Compound  Symmetry  Case  Functional  Remark  Surface energy [J/m²]
FeMnGe2  P21, monoclinic  (011) facet  DFT-r2SCAN  -  0.9
TaNaSe2  P63/mmc, hexagonal  (0001) facet  r²SCAN+rVV10  may be polar  1.0
FeBiO3  Pna21, orthorhombic  (111) facet  r²SCAN+U  -  0.8
InLa4O3  P63/mmc, hexagonal  (10-13) facet  DFT-r2SCAN  -  0.8
Hf3MgB8  Pmmm, orthorhombic  (001) facet  DFT-r2SCAN  -  2.9
ZnSiN2  I-42d  (101) surface  DFT-r2SCAN  may be polar  2.9
In6CdSb4Se4  F-43m, cubic  (210) facet  r²SCAN+rVV10  perhaps lowered by a distortion  0.5
PdYSi2  Cmcm, orthorhombic  (001) facet  r²SCAN+rVV10  -  1.5
wurtzite InSb  -  (11-20) facet  DFT-r2SCAN  -  0.4
MgAs2  I4122  (211) surface  r²SCAN+rVV10  may be polar  0.8
Sc2Ge2O7  P43212  (201) surface  r²SCAN+rVV10  -  1.5
RhAlSr2O6  P63mc, hexagonal  (21-30) facet  DFT-r2SCAN  -  1.1
Ni2Tl2O7  Imma, orthorhombic  (001) facet, NM calculation  r²SCAN+U  may be polar  1.2
Rb2Na2Sn2Sb2BrCl  P-3m1  (01-16) surface  r²SCAN+rVV10  -  0.5
Na2Sn2S3  I213  (110) surface  DFT-r2SCAN  -  0.3
NbSeBr3  P2/c  (100) surface  r²SCAN+rVV10  -  0.1